| Crystal | Case | Method | Remark | Relative energy with respect to the wurtzite film [meV per formula unit] |
|---|---|---|---|---|
| AlN, layered hexagonal, buckling suppressed by constraint, cation-site dopants Mg (16.7%) and Ti (16.7%) | epitaxially strained to the (0001) plane of the wurtzite phase at +3% biaxial strain, single Al$_{32}$Mg$_8$Ti$_8$N$_{48}$ SQS | DFT-PBEsol | not checked against measurements | 44.2 |
| layered hexagonal (held flat) AlN with Mg on 8.33% of the cation sites and Hf on 8.33% of the cation sites | clamped to the wurtzite phase's (0001) plane at 0% biaxial strain, one quasi-random Al40Mg4Hf4N48 cell | DFT (LDA) | not checked against measurements | 292.3 |